Formula  Case  Theory  avg. Al-F bond length, deposit–substrate [Å]
CsCl-type RuAl(100) (Al-term.) + 1 F(ads) per cell  surface unit cell of area 142 Å²  r2SCAN  1.70